Simulation summary

* Sc2Au3Ag, (110) film, thickness ~12 Å, Li replacing the outermost Ag atoms: HSE calculated energy gap 0.00 eV
* MnAu6Ag2 (space group C2/m), (100) surface, 8.6 Å film: LDA calculated energy gap 0.00 eV
* (110) Sc2CuSe surface (space group Cmcm, No. 63), 10.8 Å thick film: GGA-PBEsol calculated energy gap 0.00 eV
* TiMo2S3Se3 (space group Cm, No. 8): HSE06+D3(BJ) calculated energy gap 0.63 eV
* AgCu (space group P4/mmm, No. 123): r²SCAN calculated energy gap 0.00 eV
* PtPdNi2Si2 (space group P4mm, No. 99): HSE calculated energy gap 0.00 eV
* LaGd2Al3F18 (space group Immm, No. 71): HISS calculated energy gap 10.45 eV
* (11-20) LiAgC2 surface (space group P-6m2, No. 187), 7.5 Å thick film: optB88-vdW calculated energy gap 1.20 eV
* CoAgAl2 (space group P-3m1): PBEsol+SOC calculated energy gap 0.00 eV
* RuPt (space group P4/nmm, No. 129): HSEsol calculated energy gap 0.00 eV
* (11-20) W2Al surface (space group P-3m1, No. 164), 13.3 Å thick film: HSE calculated energy gap 0.00 eV
* (010) AgSn2Se3 surface (space group Immm, No. 71), 5.7 Å thick film: r²SCAN calculated energy gap 0.00 eV
* TiMo3Ga2C2 (space group P3m1), (11-20) surface, 4.5 Å film: HSE calculated energy gap 0.00 eV
* (111) Mg6Ga2N surface (space group Fm-3m, No. 225), 14.9 Å thick film: HSE calculated energy gap 0.00 eV
* (100) Ni5Ga2Si surface (space group I4/mmm, No. 139), 3.6 Å thick film: HSE calculated energy gap 0.00 eV
* TaCu2Al (space group P4/mmm), (110) surface, 8.1 Å film: HSE calculated energy gap 0.00 eV
* Sn5SiC2 (space group Pm): HSE calculated energy gap 0.00 eV
* InGa4As2Sb3 (space group R3m), (11-20) surface, 6.4 Å film: HSE calculated energy gap 0.70 eV
* Ta2VSi2 (space group P4/mbm, No. 127): HSE calculated energy gap 0.00 eV
* (010) FrCuAs surface (space group C2/m, No. 12), 8.3 Å thick film: r²SCAN calculated energy gap 0.00 eV
* (11-20) SrAl2As2 surface (space group P63/mmc, No. 194), 8.0 Å thick film: LDA calculated energy gap 0.23 eV
* V2OF4 (space group C2/c, No. 15): HSE calculated energy gap 2.75 eV
* YFe4Ge2, (100) film, about 7 Å thick, with Sn for the outermost Ge: HSE calculated energy gap 0.00 eV
* PdAuAg (space group C2), (100) surface, 9.2 Å film: GGA-PBEsol calculated energy gap 0.00 eV